1. CaMg<sub>5</sub>(CO<sub>3</sub>)(PO<sub>4</sub>)<sub>3</sub>(OH) (P-1): HSE06 theoretical minimum vertical gap between the valence and conduction bands 7.21 eV, theoretical E<sub>g</sub> (with SOC) 7.19 eV
2. Ca<sub>2</sub>CoSi (Fmm2): r²SCAN+rVV10 mean net atomic charge of Ca from Bader analysis 1.03 e, mean net atomic charge of Co from Bader analysis -1.28 e, mean net atomic charge of Si from Bader analysis -0.78 e
3. KTi(SO4)2·H2O (P21/m, no. 11): HSE06 theoretical band gap 3.18 eV
4. CsYbAlTe<sub>3</sub> (Cmcm): r²SCAN+rVV10 mean net atomic charge of Cs from Bader analysis 0.78 e, mean net atomic charge of Yb from Bader analysis 1.46 e, mean net atomic charge of Al from Bader analysis 1.91 e, mean net atomic charge of Te from Bader analysis -1.38 e
5. TaFeNiAl (F-43m): r²SCAN imaginary dielectric function ε<sub>2</sub> (interband only) at 0.5 eV 0.18, imaginary dielectric function ε<sub>2</sub> (interband only) at 0.75 eV 13, imaginary dielectric function ε<sub>2</sub> (interband only) at 1 eV 26, imaginary dielectric function ε<sub>2</sub> (interband only) at 1.25 eV 27, imaginary dielectric function ε<sub>2</sub> (interband only) at 1.5 eV 30, imaginary dielectric function ε<sub>2</sub> (interband only) at 2 eV 25
6. La<sub>3</sub>AsS<sub>6</sub> (Cmc2<sub>1</sub>): r²SCAN+rVV10 shifted to the HSE06 gap refractive index n<sub>a</sub> at 589 nm 2.67, refractive index n<sub>b</sub> at 589 nm 2.69, real part of the refractive index for E ∥ c at 589 nm 2.72
7. Ge4SiS6 (Cc): r²SCAN+rVV10 C<sub>46</sub> -3.3 GPa
8. Y<sub>2</sub>MoC<sub>2</sub> (P4<sub>2</sub>/mnm): r²SCAN theoretical band gap 0.00 eV
9. Sc<sub>5</sub>VN<sub>6</sub> (C2/m): r²SCAN Sc 3d orbital occupancy per atom 1.4, centroid of the occupied Sc 3d PDOS (E<sub>F</sub> = 0) -3.45 eV, V 3d orbital occupancy per atom 3.3, centroid of the occupied V 3d PDOS (E<sub>F</sub> = 0) -2.50 eV, N 2p orbital occupancy per atom 4.3, centroid of the occupied N 2p PDOS (E<sub>F</sub> = 0) -3.49 eV
10. Ru2AlSi (P4/mmm): r²SCAN average Bader volume of Ru 18.3 Å³, average Bader volume of Al 4.8 Å³, average Bader volume of Si 9.5 Å³
11. Ba<sub>3</sub>Ca (Immm): r²SCAN minimum Ba–Ca interatomic distance 4.14 Å
12. Rb<sub>5</sub>InI<sub>6</sub> (C2/m): r²SCAN+rVV10 Rb 4p orbital occupancy per atom 6.0, occupied Rb 4p band centre relative to the VBM -10.30 eV, In 5s orbital occupancy per atom 2.0, occupied In 5s band centre relative to the VBM -2.45 eV, In 5p orbital occupancy per atom 0.9, I 5p orbital occupancy per atom 5.7